## F on a 3-fold site in a 2 nm HfO2 film over a 1 nm SiO2 interfacial layer with a +0.2 V dipole layer
VASP (HSE06 single points, Freysoldt) results
E_binding: 0.000 eV
log10 ΔVT [mV]: -1.20
base-10 logarithm of the gate leakage current density in A·cm⁻²: -2.07
log₁₀ RTN (µV): 1.90